Computed values

r2SCAN+U gives Mn<sub>2</sub>CrO<sub>4</sub> in C2/c, monoclinic a rms displacement at 298 K (Mn, a) of 0.070 Å, a rms displacement at 298 K (Mn, b) of 0.069 Å, a rms displacement at 298 K (Mn, c) of 0.072 Å, a rms displacement at 298 K (Cr, a) of 0.061 Å, a rms displacement at 298 K (Cr, b) of 0.062 Å and a rms displacement at 298 K (Cr, c) of 0.060 Å.